{"formula": "ZnAl2HfO6", "sg": "R3", "xc": "r²SCAN", "average volume per atom [Å3/atom]": 10}
{"formula": "As2 B1 In2 N1", "sg": "P3m1", "xc": "LDA", "average volume per atom [Å3/atom]": 18}
{"formula": "Y2Pt3NiAl2", "sg": "P3m1", "xc": "PET-OMat-S (machine-learned potential)", "average volume per atom [Å3/atom]": 18}
{"formula": "La4 O8 Pd3", "sg": "I4/mmm", "xc": "GGA-PBEsol", "average volume per atom [Å3/atom]": 14}